Computed values

## TiRu3O8 (space group #71)
r2SCAN meta-GGA results
shear modulus: 102 GPa
Young's modulus: 270 GPa

## Rb3FeO3 (space group #12)
r2SCAN+U results
shear modulus: 15 GPa
Young's modulus: 41 GPa

## anti-CdI2-type Ti2O
r2SCAN meta-GGA results
shear modulus: 121 GPa
Young's modulus: 302 GPa

## Na2Pt4Sb3 (space group #64)
r2SCAN meta-GGA results
shear modulus: 29 GPa
Young's modulus: 80 GPa

## MgTi4Co5 (space group #123)
r2SCAN meta-GGA results
shear modulus: 86 GPa
Young's modulus: 212 GPa

## Na2TeO3 (space group #14)
r2SCAN meta-GGA results
shear modulus: 26 GPa
Young's modulus: 64 GPa

## Ti2GaSi3 (space group #5)
r2SCAN meta-GGA results
shear modulus: 99 GPa
Young's modulus: 241 GPa

## Fe5Co6Si (space group Immm)
r2SCAN meta-GGA results
shear modulus: 120 GPa
Young's modulus: 300 GPa

## Sr4SnO6 (space group R-3c)
r2SCAN meta-GGA results
shear modulus: 53 GPa
Young's modulus: 134 GPa

## AgZn7 (space group Fm-3m)
r2SCAN meta-GGA results
shear modulus: 8 GPa
Young's modulus: 22 GPa

## AcOF (space group #216)
r2SCAN meta-GGA results
shear modulus: 50 GPa
Young's modulus: 132 GPa

## CaBi2O5 (space group #61)
r2SCAN+rVV10 results
shear modulus: 41 GPa
Young's modulus: 105 GPa

## MgSiO3 (space group #2)
r2SCAN meta-GGA results
shear modulus: 61 GPa
Young's modulus: 154 GPa
measured: MgSiO3 (perovskite (GdFeO3 type), Pnma): shear modulus = 184.2 GPa (Hill average); MgSiO3 (phase not stated): Young's modulus = 90 GPa (ceramic)

## Ca3MgSe4 (space group #123)
r2SCAN meta-GGA results
shear modulus: 37 GPa
Young's modulus: 91 GPa

## HfIrSi (space group Pnma)
r2SCAN meta-GGA results
shear modulus: 124 GPa
Young's modulus: 314 GPa

## CaSeO3 (space group P21/c)
r2SCAN meta-GGA results
shear modulus: 36 GPa
Young's modulus: 91 GPa

## MgSc2S3 (space group #164)
r2SCAN meta-GGA results
shear modulus: 53 GPa
Young's modulus: 135 GPa

## KPd4F12 (space group #148)
r2SCAN meta-GGA results
shear modulus: 24 GPa
Young's modulus: 60 GPa

## CaWO4 (space group I41/a)
r2SCAN+rVV10 results
shear modulus: 39 GPa
Young's modulus: 103 GPa
measured: shear modulus = 37 GPa, Young's modulus = 96 GPa

## Ag3HgI3 (space group C2/m)
r2SCAN+rVV10 results
shear modulus: 4 GPa
Young's modulus: 11 GPa

## Na3Ag2In9 (space group #71)
r2SCAN meta-GGA results
shear modulus: 16 GPa
Young's modulus: 42 GPa

## In4Sb2S9 (space group #11)
r2SCAN meta-GGA results
shear modulus: 14 GPa
Young's modulus: 36 GPa

## ordered CdTe0.8Se0.2 (space group #82)
r2SCAN+rVV10 results
shear modulus: 14 GPa
Young's modulus: 37 GPa

## Lu5Ni2Sn (space group I4/mcm), no spin
r2SCAN meta-GGA results
shear modulus: 23.6 GPa
Young's modulus: 63.8 GPa